DFT results

crystal, symmetry, theory, CIELAB lightness L*, a*, b* value, chroma in the CIE L*a*b* colour space
ThMgSn, I4/mmm, DFT-r2SCAN, 77, 1, 0.00, 1
FePt2Cu, R-3m, DFT-r2SCAN, 84, 1, 4, 4
Ag5Ge, Cmmm, DFT-r2SCAN, 88, 0.00, 3, 3
L10 CrPt, P4/mmm, DFT-r2SCAN, 80, -4, -9, 10